Simulation summary

Calculations on sodium manganese scandium selenide (Na<sub>2</sub>MnScSe<sub>4</sub>) (P2/m, monoclinic) with r2SCAN yield a net magnetic moment μ of 0.5 μB per atom.
With r2SCAN, we obtain for HfTiPd intermetallic (I4mm, tetragonal) a hafnium electric field gradient (V<sub>zz</sub>) of 7.24 ×10²¹ V/m², a η<sub>Q</sub>(Hf) of 0.00, an abs(C<sub>Q</sub>) for Hf of 590 MHz, a highest-frequency Hf NQR line of 126 MHz, a titanium electric field gradient (V<sub>zz</sub>) of 1.80 ×10²¹ V/m² and a η<sub>Q</sub>(Ti) of 0.00.
Calculations on CdCl2-type CoCl2 (R-3m) with r2SCAN+U+rVV10 yield a DOS effective mass m<sub>d</sub>* of the conduction band of 18 m_0, an effective density of states at the conduction band edge at 300 K of 2e+21 per cm³, an energy difference from the first conduction band to the next with the same spin of 0.56 eV, a m<sub>h</sub>* of 2.6 m_0, a hole DOS mass m<sub>dh</sub> of 6.9 m_0 and an effective density of states in the valence band at 300 K of 4.5e+20 per cm³.
With r2SCAN, we obtain for CoRuSi (P4/nmm) a bare Drude plasma energy of 3.07 eV, a smallest principal Drude plasma energy ħω_p of 2.75 eV, a lowest plasmon energy of 22.95 eV, a solar absorptance α<sub>s</sub> (opaque) of 43 %, a T<sub>vis</sub> of a 10 nm film of 24 % and a width of the photon-energy range with hyperbolic dispersion of 0.00 eV.